DFT results

Compound & Symmetry & Case & Method & Remark & Result \\
\hline
SiGe & Pm & +2% biaxial strain in the (001) plane & PBE & doubtful & energy difference ΔE with respect to the unstrained lattice 9.775 meV per atom \\
Sc$_3$GaO$_6$ & R3 & +3% biaxial strain in the (11-20) plane, other dimensions held & PBEsol & - & energy difference ΔE with respect to the unstrained lattice 23.19 meV per atom; half-trace of the in-plane stress tensor (compression negative) 10.89 GPa \\
Cd$_5$Sn & R32 & +1% biaxial strain in the (0001) plane & PET-OMat-S (machine-learned potential) & - & energy difference ΔE with respect to the unstrained lattice 0.755 meV per atom; half-trace of the in-plane stress tensor (compression negative) 0.446 GPa \\
SiO$_2$ & Pna2$_1$ & +1.5% uniaxial strain along [001] & PBE & - & energy difference ΔE with respect to the unstrained lattice 0.584 meV per atom; tension-positive uniaxial stress 0.992 GPa \\
Sr$_3$Ru$_2$O$_7$ & I4/mmm & +2% uniaxial strain along [100] & MACE-MPA-0 (machine-learned potential) & - & energy difference ΔE with respect to the unstrained lattice 1.869 meV per atom; tension-positive uniaxial stress 2.213 GPa \\
Mo2FeB2 & P4/mbm & +1% uniaxial strain along [100] & SevenNet-0 (machine-learned potential) & - & energy difference ΔE with respect to the unstrained lattice 0.584 meV per atom; tension-positive uniaxial stress 1.771 GPa \\
rock salt AgBr & - & -0.5% biaxial strain in the (111) plane & PW91 & - & energy difference ΔE with respect to the unstrained lattice 0.156 meV per atom; half-trace of the in-plane stress tensor (compression negative) -0.184 GPa \\
WMoSTe3 & P3m1 & -2.4% biaxial strain in the (0001) plane & rev-vdW-DF2 & - & energy difference ΔE with respect to the unstrained lattice 16.22 meV per atom; half-trace of the in-plane stress tensor (compression negative) -4.735 GPa \\
layered LiCoO2 & R-3m & +2% biaxial strain in the (0001) plane & MACE-MPA-0 (machine-learned potential) & - & energy difference ΔE with respect to the unstrained lattice 6.917 meV per atom; half-trace of the in-plane stress tensor (compression negative) 6.092 GPa \\
2H-PbI$_2$ & P-3m1 & -2.25% biaxial strain in the (0001) plane, other dimensions held & PET-OMat-S+D3(BJ) (machine-learned potential) & - & energy difference ΔE with respect to the unstrained lattice 4.664 meV per atom; half-trace of the in-plane stress tensor (compression negative) -0.835 GPa \\
HfSnS$_4$ & P3m1 & +2% biaxial strain in the (0001) plane & PET-OMat-S+D3(BJ) (machine-learned potential) & - & energy difference ΔE with respect to the unstrained lattice 9.073 meV per atom; half-trace of the in-plane stress tensor (compression negative) 3.120 GPa \\
skutterudite CoAs$_3$ & Im-3 & +1.5% shear strain between [001] and [110] & r2SCAN & - & energy difference ΔE with respect to the unstrained lattice 1.078 meV per atom; shear stress τ 1.335 GPa \\
wurtzite CdSe & P63mc & +0.75% biaxial strain in the (0001) plane & PBE & - & energy difference ΔE with respect to the unstrained lattice 0.812 meV per atom; half-trace of the in-plane stress tensor (compression negative) 0.572 GPa \\
Ti5C2N3 & I4/mmm & +3% uniaxial strain along [001] & GFN1-xTB (tight binding) & - & energy difference ΔE with respect to the unstrained lattice 8.343 meV per atom; tension-positive uniaxial stress 8.865 GPa \\
Ru4Pt2NiAl7 & P4mm & -2.4% uniaxial strain along [110] & MACE-MPA-0 (machine-learned potential) & - & energy difference ΔE with respect to the unstrained lattice 6.399 meV per atom; tension-positive uniaxial stress -6.248 GPa \\
SrFeNO$_2$ & P4/mmm & +2% biaxial strain in the (001) plane & SevenNet-0 (machine-learned potential) & - & energy difference ΔE with respect to the unstrained lattice 6.129 meV per atom; half-trace of the in-plane stress tensor (compression negative) 4.219 GPa \\
Ga$_2$TeSe & R3m & +2% biaxial strain in the (0001) plane, other dimensions held & SevenNet-0+D3(BJ) (machine-learned potential) & - & energy difference ΔE with respect to the unstrained lattice 5.507 meV per atom; half-trace of the in-plane stress tensor (compression negative) 1.564 GPa \\
MgTaNbO$_6$ & P-42$_1$m & -2.4% uniaxial strain along [001], other dimensions held & PBEsol & - & energy difference ΔE with respect to the unstrained lattice 8.353 meV per atom; tension-positive uniaxial stress -10.03 GPa \\
SnGeSi6 & Pm & +1.5% uniaxial strain along [010] & PET-MAD-S 1.6 (machine-learned potential) & - & energy difference ΔE with respect to the unstrained lattice 1.694 meV per atom; tension-positive uniaxial stress 1.663 GPa \\
GeSi$_3$ & P-4m2 & +2.4% biaxial strain in the (100) plane & r2SCAN & - & energy difference ΔE with respect to the unstrained lattice 15.28 meV per atom; half-trace of the in-plane stress tensor (compression negative) 4.765 GPa \\
MgCdTe$_2$ & I-42d & +1% uniaxial strain along [001] & PBE0 & doubtful: it includes the strain energy of another functional's geometry & energy difference ΔE with respect to the unstrained lattice 0.007 meV per atom \\
CdZnS$_2$ & P3m1 & +1.2% biaxial strain in the (0001) plane & PET-OMat-S+D3(BJ) (machine-learned potential) & - & energy difference ΔE with respect to the unstrained lattice 2.082 meV per atom; half-trace of the in-plane stress tensor (compression negative) 1.245 GPa \\
Si$_3$C$_2$Ge & Cm & -0.8% biaxial strain in the (001) plane & PBEsol & doubtful & energy difference ΔE with respect to the unstrained lattice 1.546 meV per atom \\
NiSi3P4 & I-42m & +3% uniaxial strain along [110] & LDA & - & energy difference ΔE with respect to the unstrained lattice 7.492 meV per atom; tension-positive uniaxial stress 4.652 GPa \\
half-Heusler TaFeSb & - & +3% uniaxial strain along [110] & PBE & - & energy difference ΔE with respect to the unstrained lattice 10.10 meV per atom; tension-positive uniaxial stress 6.192 GPa \\
In$_4$Te$_2$SeS & Fmm2 & +2% biaxial strain in the (010) plane, other dimensions held & PET-OMat-S (machine-learned potential) & - & energy difference ΔE with respect to the unstrained lattice 4.220 meV per atom; half-trace of the in-plane stress tensor (compression negative) 1.049 GPa \\
rutile VO$_2$ & P4$_2$/mnm & -1.2% uniaxial strain along [001] & SevenNet-0 (machine-learned potential) & - & energy difference ΔE with respect to the unstrained lattice 1.382 meV per atom; tension-positive uniaxial stress -0.694 GPa \\
Ti$_4$Si$_3$Ge & P2/m & +0.5% biaxial strain in the (001) plane & PET-OMat-S (machine-learned potential) & - & energy difference ΔE with respect to the unstrained lattice 0.385 meV per atom; half-trace of the in-plane stress tensor (compression negative) 0.778 GPa \\
pyrochlore Bi$_2$Ru$_2$O$_7$ & - & -1% biaxial strain in the (110) plane & LDA & - & energy difference ΔE with respect to the unstrained lattice 3.075 meV per atom; half-trace of the in-plane stress tensor (compression negative) -4.033 GPa \\
HfTiO$_4$ & P-42$_1$m & -2.4% biaxial strain in the (110) plane, other dimensions held & PET-OMat-S+D3(BJ) (machine-learned potential) & - & energy difference ΔE with respect to the unstrained lattice 26.72 meV per atom; half-trace of the in-plane stress tensor (compression negative) -16.52 GPa \\
La2Au3Sb & Pmm2 & +1% biaxial strain in the (001) plane, other dimensions held & PET-MAD-S 1.6 (machine-learned potential) & - & energy difference ΔE with respect to the unstrained lattice 2.456 meV per atom; half-trace of the in-plane stress tensor (compression negative) 1.512 GPa \\
Cd$_2$ZnSSe$_2$ & Cm & -2% biaxial strain in the (100) plane & SevenNet-0 (machine-learned potential) & - & energy difference ΔE with respect to the unstrained lattice 4.138 meV per atom; half-trace of the in-plane stress tensor (compression negative) -1.258 GPa \\